First-principles data

ordered Rb0.5Na1.5PtC2 (space group P-3m1, #164) by r2SCAN+rVV10 -> shear modulus μ 22 GPa, Young's modulus (Y) 58 GPa
BiLiTe2 (space group I4_1/amd, #141) by r2SCAN+rVV10 -> magnetic moment 0.00 μ_B/atom
Ag2F14ZnZr2 (space group C2/m, #12) by r²SCAN -> ion-clamped dielectric constant (r²SCAN) 3.32
GeLiMn2O6 (space group P-1, #2) by r2SCAN+U -> cell volume per atom 10.3 A^3/atom
Ca2Cl6Mo (space group Imma, #74) by r2SCAN+U -> largest site-resolved magnetic moment 2.61 μ_B, net magnetization 0.00 T, ferromagnetic stabilization energy relative to the lowest competing magnetic order -246 meV per magnetic atom
MoO4Ta (space group P-1, #2) by r2SCANh -> calculated minimum direct band gap 2.40 eV, mass per unit volume 8.20 g/cm^3
Er5Ru2Zn2 (space group I4/mmm) by r²SCAN -> E_form -0.42 eV per atom
Mn2NiO6 (space group P-31m, #162) by GGA-PBE -> magnetic moment 0.00 μ_B/atom